DFT results

* Na4MgCu in I422, #97: PET-OMAD-S (machine-learned potential) formation energy per atom 0.2 eV atom⁻¹
* PtNiTe2 in R3m, #160: optB88-vdW formation energy per atom -0.2 eV atom⁻¹
* tungsten diarsenide (WAs2) in P6_222, #180: SevenNet-0 (machine-learned potential) formation energy per atom 0.3 eV atom⁻¹
* HfMoP in P-62m, #189: optB88-vdW (remark: doubtful: it includes the strain energy of another functional's geometry) formation energy per atom -0.9 eV atom⁻¹